Computed values

[rev-vdW-DF2] Ti(CH3CH(CH3)O)2(NH3) adsorbed on N/Ti-terminated TiN(100): intra-adsorbate Ti–N bond length = 2.28 Å
[r²SCAN ΔSCF on HSE06 geometries] HfSiO4 on Si(001), O atom (bonded to 2 Si at 1.64 Å with an angle of 143°; 4.1 Å from the defect's centre; 0.1 Å into the Si from the interface) at a Si dangling bond (backed by three Si) (charge -1; 0.2 Å into the Si from the interface) in a stack (remark: atoms' shifts narrowly missed their lab check; one small model of the interface; includes this model's interface dipole): O 1s core-level shift with respect to the mean binding energy in the interior of a-HfSiO4 without the defect = -0.71 eV
[r2SCAN meta-GGA] InP (F-43m) with Si on 3.7% of the In sites (7.3×10²⁰ cm⁻³), periodic array of neutral dopants, at the undoped r2SCAN+rVV10 lattice (remark: not checked against measurements; rough, as the carriers share unlike valleys): mean stress-free linear lattice strain = -0.220 %, (Δa/a)/N_dopant = -3.03 Å³, calculated bandgap shift caused solely by the dopants' lattice strain = 0.039 eV
[PBE0-D3(BJ)/SMD//B3LYP-D4] Ge-Ge bond cleavage by F⁻ in the germanium cluster model GeH2F-GeH3 in water, microsolvated by 3 additional H2O, c(etchant) = 1 mol/L, direct path without an adduct (remark: this method missed its lab check): ΔGRC relative to isolated reactants (T = 25 °C) = 38.4 kJ/mol, Gibbs energy of the first transition state relative to the separated reactants (Ge-F forms, Ge-O forms and Ge-Ge breaks, 25 °C) = 130.7 kJ/mol, Gibbs energy with respect to the infinitely separated reactants of the intermediate with the bond cleaved and a new group attached to the centre at 25 °C = 120.5 kJ/mol, ΔG‡(TS2, H transfer) measured from the separated reactants at 25 °C = 126.9 kJ/mol, ΔG of the product complex vs. separated reactants (25 °C) = 27.3 kJ/mol
[DFT-LDA] anatase TiO2 co-doped with 1 Ca substituting for Ti and 2 interstitial H per 16 formula units, most stable arrangement identified, C2 cell fully relaxed at 0 GPa, ideal anatase axis convention with a ≤ b (remark: not checked against measurements; includes local shifts around the defects): average Ti polar off-centering along a = 0.005 Å, avg. Ti polar shift ∥ b = 0.005 Å, average polar shift of Ti in the c direction = 0.000 Å, point-charge polarization with formal ionic charges = 0.9 μC/cm2
[LAK on r²SCAN geometries] amorphous indium gallium zinc oxide with an atomic ratio of In:Ga:Zn = 4:2:3, O atom (bonded to 3 In and 1 Ga; 3.78 Å from the defect) at an O vacancy (charge 0; the missing O was bonded to 3 In and 1 Zn; nearest metals In at 1.7 Å, In at 2.1 Å, Zn at 2.4 Å, In at 2.7 Å and Zn at 3.1 Å) (remark: such values missed their lab check; a learned potential made the glass; it may ionize in a larger cell): oxygen-17 quadrupolar coupling C_Q = 2.84 MHz
[HSE06 (partly with r²SCAN force constants) + T-matrix and Boltzmann transport] zinc-blende InP (F-43m), C on In's site, charge +1, no free-carrier scattering, 1e20 defects/cm³ (remark: the same calculation in r2SCAN missed its lab check on dopants that give free carriers; the defect's scattering is probably a little low): lattice thermal conductivity κL at 300 K for a boundary mean free path of 20 nm = 3.55 W/(m K), lattice thermal conductivity κL at 300 K for a boundary mean free path of 100 nm = 7.48 W/(m K), lattice thermal conductivity κL at 300 K for a boundary mean free path of 1000 nm = 15.4 W/(m K)
[HSE06 on r²SCAN geometries] low-density amorphous InGaZnO4 (5.53 g/cm³), In atom (neighbours O at 2.04, 2.06, 2.07 and 2.12 Å; nearest metal Zn at 3.31 Å; 2.55 Å from the defect) at an O vacancy (charge +2; the missing O was bonded to 3 In and 1 Ga; nearest metals Ga at 2.1 Å, In at 2.4 Å, In at 2.4 Å, In at 2.6 Å and In at 3.1 Å) (remark: such values missed their lab check, which had only other elements; a learned potential made the glass; the sign means little, as η is near 1): nuclear quadrupole interaction constant C_Q(¹¹⁵In) = -214 MHz, electric field gradient asymmetry parameter = 0.95